First-principles data

We ran PBEsol on r2SCAN geometries on an extra Y atom in amorphous Si3N4 (charge +1, Fermi level at mid-gap, mean over cells' lowest sites) (remark: not checked against measurements; a learned potential made the glass; the guest binds to a flaw of the glass in some cells; the glass settled further in some cells) and found that its solution energy (against bulk Y) is -1.83 eV and its solution energy (against a free Y atom) is -6.44 eV.
When O trapped at a vacancy of N in TiN [Fm-3m] (O next to 6 Ti, including the vacancy's formation, O taken from H2O with release of H2, removed N referred to the pure element) is calculated with r2SCAN+rVV10 on rescaled r2SCAN geometries (remark: not checked against measurements), the solution energy (without zero-point energy) is 0.91 eV and the solution energy (with zero-point energy from r2SCAN) is 0.68 eV.
We ran HSE06 on r2SCAN geometries on an extra Na atom in amorphous TiSi2O6 (charge +1, Fermi level at mid-gap, mean over cells' lowest sites) (remark: not checked against measurements; a learned potential made the glass) and found that its solution energy (against a free Na atom) is -4.10 eV.
We ran HSE06 on r2SCAN geometries on an interstitial metal impurity, Au, in hydrogenated amorphous Si with 10 at.% H (-1 charge state, Fermi level at the middle of the gap, averaged over supercells using the most stable site in each) (remark: not checked against measurements; a learned potential made the glass) and found that its solution energy (against a free Au atom) is -3.24 eV.